{"formula": "Ca3BPO3", "sg": "P6_3/mmc", "case": "arsenic dopant on a phosphorus site, 1/6 substitution", "xc": "r²SCAN", "lattice constant a [angstrom]": 5.055, "lattice parameter c [angstrom]": 11.91, "mean dopant–neighbour distance over the 8 closest atoms [angstrom]": 3.140, "relative change in volume per atom [%]": 0.492}